{"compound": "wurtzite GaN with Sc on 41.7% of the cation sites", "system": "(0001) film at -3% biaxial strain, one quasi-random Ga28Sc20N48 cell", "method": "r2SCAN+rVV10", "remark": "not checked against measurements", "thickness-extensional coupling factor squared, k_t² [%]": 2.7}
{"compound": "Mg-doped wurtzite ZnO with Mg on 16.7% of cation sites", "system": "(0001) film at -2% biaxial strain, one quasi-random Zn40Mg8O48 cell", "method": "DFT-r2SCAN", "remark": "not checked against measurements", "thickness-extensional coupling factor squared, k_t² [%]": 5.6}